Simulation summary

Within r2SCAN+D3(BJ)-ATM, C6HCl2N3O6 (C2) (at 1.5 GPa) is found to have a V/N of 12 Å³ per atom. Ca5Te4Se (C2/m) was studied in GGA-PBEsol (remark: doubtful), where its average electron effective mass equals 0.34 m₀. Pb2RuTaO6 (P4/mmm) was studied in GGA-PBEsol (remark: without LO-TO splitting), where its highest phonon wavenumber at q = 0 (without LO–TO splitting) equals 760 cm⁻¹. Within rVV10, Mn2Rh3Ge (P-3m1) (at 3 GPa) is found to have a magnetic moment of 1.5 μB per atom. Pb3BeSSe3 (Cm) was studied in HSE, where its V/N equals 28 Å³ per atom. Within HSE, HfNb3C3Si (R3m) is found to have a density of states within about 0.2 eV of the Fermi energy of 0.360 states/eV per atom. DyRbSe2 (R-3m) was studied in AM05+U (remark: doubtful: the run may have ended in a false, metastable or unconverged electronic or spin state), where its density of states within about 0.2 eV of the Fermi energy equals 1.237 states/eV per atom, its mean magnitude of the group velocity on the Fermi surface equals 0.682 10⁵ m/s, its spin polarization near the Fermi level equals -85.54 % and its largest on-site spin moment equals 4.740 μ_B. Within rev-vdW-DF2, Cu2CrSe4 (Aem2) is found to have a magnetic moment of 0.1 μB per atom. Within HISS, CuZn (Pmmn) (remark: doubtful: it relaxed to a cell whose proportions differ from the given one's by over 8%) is found to have a calculated bandgap of 0.0 eV. As measured, CuZn (Pm-3m) has a band gap of 0 eV (metallic, no gap). CsHgInCl6 (P312) was studied in evGW@r2SCAN, where its calculated bandgap equals 6.1 eV. KMnVF6 (P312) (-3% biaxial strain in the (0001) plane, other dimensions held) was studied in r²SCAN, where its calculated bandgap equals 1.0 eV. TiPd3 (Pmmn) was studied in LAK (remark: doubtful: the average over energy may be far from the value at the Fermi level itself, and can even change the other way), where its density of states within about 0.2 eV of the Fermi energy equals 0.492 states/eV per atom. La2VNiO6 (R-3) (+1% biaxial strain in the (0001) plane) was studied in r²SCAN (remark: not the ground state), where its V/N equals 12 Å³ per atom. SnPtO4 (P2/m) was studied in QSGW, where its calculated bandgap equals 2.2 eV. Cu2MgSiSSe3 (Cm) (on the lattice of Cu2MnSiSSe3) was studied in HSE, where its calculated bandgap equals 2.3 eV. Within MGGAC, SrGeF (R-3m) (+2.25% shear strain between [1-100] and [11-20]) is found to have an average electron effective mass of 0.32 m₀. Within r²SCAN, Cd2GeSe4 (I-42m) is found to have an E_form of -0.6 eV/atom. SrCaMgGa7 (P-4m2) was studied in r²SCAN, where its cell parameter a equals 4.344 Å, its unit cell dimension c equals 22.02 Å, its density equals 5.116 g cm⁻³ and its ⟨dNN⟩ equals 2.711 Å. Within HSE06+D3(BJ), As2Te5 (C2/m) (remark: doubtful: it includes the strain energy of another functional's geometry) is found to have an E_form of 0.1 eV/atom. Within GGA-PBEsol, cubic K2SnI6 is found to have a V/N of 41 Å³ per atom. K3Na2AuO2Te (P-4m2) (-1% biaxial strain in the (001) plane) was studied in r2SCAN+D4, where its average electron effective mass equals 1.02 m₀. Ru5CuAl6 (Cmmm) was studied in GGA-PBEsol, where its density of states within about 0.4 eV of the Fermi energy equals 0.568 states/eV per atom. Within HSE, Au2HgSiSe4 (Pmn2_1) is found to have a strong-absorption edge at α = 10 × 10⁴ cm⁻¹ of 2.645 eV, a reflectance R at λ = 589 nm of 26.61 %, a refractive index at 589 nm of 3.126, an absorption index k at 589 nm of 0.116, a refractive index at 193 nm of 2.033 and an absorption index k at 193 nm of 1.871. GaAlSTeSe (P1) (P1 order with 43% unlike pairs) was studied in r²SCAN, where its E_form equals -0.8 eV/atom. InGa3Al3As7 (R3m) (on the lattice of InGa3Al3P7) was studied in HSE, where its calculated bandgap equals 1.4 eV. Within GGA-PBEsol, Ag4WO5 (I4/m) (+1% biaxial strain in the (001) plane) is found to have an energy relative to the unstrained structure of 0.754 meV per atom and a mean in-plane stress σ∥ (positive = tensile) of 1.294 GPa. Sc4As2SbSe (P2/m) (+2.4% biaxial strain in the (001) plane) was studied in r²SCAN, where its density of states within about 0.2 eV of the Fermi energy equals 0.297 states/eV per atom, its energy relative to the unstrained structure equals 11.50 meV per atom and its mean in-plane stress σ∥ (positive = tensile) equals 3.508 GPa. Ga4SeS3 (Cmmm) was studied in optPBE-vdW, where its density of states within about 0.2 eV of the Fermi energy equals 0.416 states/eV per atom. Sr2PdAuIn4 (Amm2) was studied in WC, where its V/N equals 25 Å³ per atom. Cs3Ag2I (P4/mmm) was studied in vdW-DF2, where its lowest Γ-point phonon frequency excluding acoustic modes (imaginary reported as negative) equals 25.92 cm⁻¹. ZnHfN2 (I4_1/amd) was studied in GGA-PBEsol, where its calculated bandgap equals 1.0 eV. C6H8N2O2 (P2_1/c) (at 1.5 GPa) was studied in PET-OMat-S+D3(BJ) (machine-learned potential), where its lowest Γ-point phonon frequency excluding acoustic modes (imaginary reported as negative) equals 46.33 cm⁻¹.